Simulation summary

With a learned potential, on slabs that it relaxed and DFT didn't, we obtain for LiInI3 [R-3] a mean surface energy of the equilibrium shape, from slabs that a learned potential relaxed and DFT didn't of 0.07 J/m², a share of the equilibrium shape on its main form of face, from slabs that a learned potential relaxed and DFT didn't of 95 %, a flatness of the equilibrium shape, from slabs that a learned potential relaxed and DFT didn't of 1, an elongation of the equilibrium shape, from slabs that a learned potential relaxed and DFT didn't of 1.12 and a sphericity of the equilibrium shape, from slabs that a learned potential relaxed and DFT didn't of 0.82. With a learned potential, on slabs that it relaxed and DFT didn't, we obtain for Ge$_{5}$Te$_{2}$ [P-3m1, No. 164] a mean surface energy of the equilibrium shape, from slabs that a learned potential relaxed and DFT didn't of 0.42 J/m², a share of the equilibrium shape on its main form of face, from slabs that a learned potential relaxed and DFT didn't of 50 %, a flatness of the equilibrium shape, from slabs that a learned potential relaxed and DFT didn't of 2.23, an elongation of the equilibrium shape, from slabs that a learned potential relaxed and DFT didn't of 1 and a sphericity of the equilibrium shape, from slabs that a learned potential relaxed and DFT didn't of 0.82. With a learned potential, on slabs that it relaxed and DFT didn't, we obtain for hexagonal diamond Si a mean surface energy of the equilibrium shape, from slabs that a learned potential relaxed and DFT didn't of 1.66 J/m², a share of the equilibrium shape on its main form of face, from slabs that a learned potential relaxed and DFT didn't of 23 %, a flatness of the equilibrium shape, from slabs that a learned potential relaxed and DFT didn't of 1, an elongation of the equilibrium shape, from slabs that a learned potential relaxed and DFT didn't of 1.21 and a sphericity of the equilibrium shape, from slabs that a learned potential relaxed and DFT didn't of 0.98. With a learned potential, on slabs that it relaxed and DFT didn't, we obtain for Li$_{2}$Ni$_{5}$O$_{6}$ [P-3m1, No. 164] a mean surface energy of the equilibrium shape, from slabs that a learned potential relaxed and DFT didn't of 0.57 J/m², a share of the equilibrium shape on its main form of face, from slabs that a learned potential relaxed and DFT didn't of 70 %, a flatness of the equilibrium shape, from slabs that a learned potential relaxed and DFT didn't of 5.58, an elongation of the equilibrium shape, from slabs that a learned potential relaxed and DFT didn't of 1 and a sphericity of the equilibrium shape, from slabs that a learned potential relaxed and DFT didn't of 0.56. With a learned potential, on slabs that it relaxed and DFT didn't, we obtain for La$_{4}$Ni$_{2}$GaSi$_{3}$BrF [R3m, No. 160] a mean surface energy of the equilibrium shape, from slabs that a learned potential relaxed and DFT didn't of 0.61 J/m², a share of the equilibrium shape on its main form of face, from slabs that a learned potential relaxed and DFT didn't of 65 %, a flatness of the equilibrium shape, from slabs that a learned potential relaxed and DFT didn't of 3.73, an elongation of the equilibrium shape, from slabs that a learned potential relaxed and DFT didn't of 1 and a sphericity of the equilibrium shape, from slabs that a learned potential relaxed and DFT didn't of 0.69. With a learned potential, on slabs that it relaxed and DFT didn't, we obtain for BaBiO$_{3}$ [Pnma, No. 62] a mean surface energy of the equilibrium shape, from slabs that a learned potential relaxed and DFT didn't of 0.61 J/m², a share of the equilibrium shape on its main form of face, from slabs that a learned potential relaxed and DFT didn't of 39 %, a flatness of the equilibrium shape, from slabs that a learned potential relaxed and DFT didn't of 1.09, an elongation of the equilibrium shape, from slabs that a learned potential relaxed and DFT didn't of 1.1 and a sphericity of the equilibrium shape, from slabs that a learned potential relaxed and DFT didn't of 0.90. With a learned potential, on slabs that it relaxed and DFT didn't, we obtain for NdFeSi [P4/nmm, No. 129] a mean surface energy of the equilibrium shape, from slabs that a learned potential relaxed and DFT didn't of 1.29 J/m², a share of the equilibrium shape on its main form of face, from slabs that a learned potential relaxed and DFT didn't of 48 %, a flatness of the equilibrium shape, from slabs that a learned potential relaxed and DFT didn't of 2.01, an elongation of the equilibrium shape, from slabs that a learned potential relaxed and DFT didn't of 1 and a sphericity of the equilibrium shape, from slabs that a learned potential relaxed and DFT didn't of 0.84. Calculations on Sr$_{3}$Pt$_{2}$Sb$_{2}$IF [R3m, No. 160] with a learned potential, on slabs that it relaxed and DFT didn't yield a mean surface energy of the equilibrium shape, from slabs that a learned potential relaxed and DFT didn't of 0.42 J/m², a share of the equilibrium shape on its main form of face, from slabs that a learned potential relaxed and DFT didn't of 53 %, a flatness of the equilibrium shape, from slabs that a learned potential relaxed and DFT didn't of 2.53, an elongation of the equilibrium shape, from slabs that a learned potential relaxed and DFT didn't of 1 and a sphericity of the equilibrium shape, from slabs that a learned potential relaxed and DFT didn't of 0.79. Calculations on CsNa$_{2}$CaPt$_{6}$B$_{2}$ [P6/mmm, No. 191] (face: (0 0 1)) with a learned potential, on slabs that it relaxed and DFT didn't yield a mean surface energy of the equilibrium shape, from slabs that a learned potential relaxed and DFT didn't of 0.90 J/m², a share of the equilibrium shape on its main form of face, from slabs that a learned potential relaxed and DFT didn't of 39 %, a flatness of the equilibrium shape, from slabs that a learned potential relaxed and DFT didn't of 2.13, an elongation of the equilibrium shape, from slabs that a learned potential relaxed and DFT didn't of 1, a sphericity of the equilibrium shape, from slabs that a learned potential relaxed and DFT didn't of 0.86 and a share of the equilibrium shape on {001}, from slabs that a learned potential relaxed and DFT didn't of 39 %. With a learned potential, on slabs that it relaxed and DFT didn't, we obtain for NaSn$_{2}$Sb$_{2}$ [R-3m, No. 166] a mean surface energy of the equilibrium shape, from slabs that a learned potential relaxed and DFT didn't of 0.50 J/m², a share of the equilibrium shape on its main form of face, from slabs that a learned potential relaxed and DFT didn't of 53 %, a flatness of the equilibrium shape, from slabs that a learned potential relaxed and DFT didn't of 1.03, an elongation of the equilibrium shape, from slabs that a learned potential relaxed and DFT didn't of 1 and a sphericity of the equilibrium shape, from slabs that a learned potential relaxed and DFT didn't of 0.95. Calculations on LaMoSbO6 [P21/m] with a learned potential, on slabs that it relaxed and DFT didn't yield a mean surface energy of the equilibrium shape, from slabs that a learned potential relaxed and DFT didn't of 0.40 J/m², a share of the equilibrium shape on its main form of face, from slabs that a learned potential relaxed and DFT didn't of 50 %, a flatness of the equilibrium shape, from slabs that a learned potential relaxed and DFT didn't of 2.27, an elongation of the equilibrium shape, from slabs that a learned potential relaxed and DFT didn't of 1.03 and a sphericity of the equilibrium shape, from slabs that a learned potential relaxed and DFT didn't of 0.78. Calculations on Li$_{2}$CuSbSe$_{4}$ [I-42m, No. 121] with a learned potential, on slabs that it relaxed and DFT didn't yield a mean surface energy of the equilibrium shape, from slabs that a learned potential relaxed and DFT didn't of 0.43 J/m², a share of the equilibrium shape on its main form of face, from slabs that a learned potential relaxed and DFT didn't of 76 %, a flatness of the equilibrium shape, from slabs that a learned potential relaxed and DFT didn't of 1, an elongation of the equilibrium shape, from slabs that a learned potential relaxed and DFT didn't of 1.19 and a sphericity of the equilibrium shape, from slabs that a learned potential relaxed and DFT didn't of 0.91.